Computed values

zinc-blende InP (space group F-43m) (+1.2% shear strain between [110] and [001]) was studied in DD-RSH-CAM, where its theoretical direct band gap equals 1.313 eV. Experimentally, unstrained InP (cubic (-43m), F-43m) has a band gap of 1.35 eV.